DFT results

Calculations on phosphorus at the Σ5 (310)[001] symmetric tilt grain boundary in fcc copper (best interstitial site found, one segregated atom per 0.81 nm² of boundary plane) with r²SCAN (remark: this method missed its lab check) yield a segregation energy relative to a substitutional site in bulk Cu (negative = favorable segregation) of -0.66 eV.